First-principles data

α-Si<sub>3</sub>N<sub>4</sub>, vanadium dopant on a silicon site (site 1 of 2), 1 of 12 replaced
functional: DFT (LDA)
total spin magnetic moment of the cell: 1 μ_B
largest local spin magnetic moment μ<sub>spin</sub>: 0.921 μ_B

GeSi<sub>4</sub>C (P3m1), (11-20) surface, 3.6 Å thin film
functional: DFT (LDA)
EA: 4.47 eV

Ge<sub>2</sub>SiC (P3m1), (11-20) surface, 3.5 Å thin film
functional: DFT-PBEsol
ionization potential: 4.83 eV

Lu<sub>2</sub>TaNbO<sub>8</sub> (P2)
functional: DFT-PBE
a-axis lattice constant: 5.089 angstrom
unit cell dimension b: 5.507 angstrom
cell parameter along the c axis: 5.265 angstrom

Cs<sub>2</sub>PdC<sub>2</sub> (P-3m1), (11-20) surface, 11.5 Å thin film
functional: DFT-PBEsol
theoretical lowest direct bandgap: 1.520 eV

Li<sub>4</sub>AlTaO<sub>6</sub> (Amm2), (010) surface, 5.2 Å thin film
functional: DFT-PBEsol
avg. NN distance r<sub>NN</sub>: 1.850 angstrom
height difference between the highest and lowest nuclei in the film: 3.769 angstrom
minimum nearest-neighbour distance: 1.733 angstrom

AlBN<sub>2</sub> (Cm), (010) surface, 6.7 Å thin film
functional: HSE06@PBE
EA: 2.38 eV

ScMnNi<sub>2</sub>P<sub>2</sub> (Pmc2<sub>1</sub>)
functional: DFT-PBE
density of electronic states g(E) within roughly 0.4 eV on either side of the Fermi level: 0.519 states/eV per atom
DOS spin polarization near E<sub>F</sub>: 0.38 %
largest local spin magnetic moment μ<sub>spin</sub>: 3.051 μ_B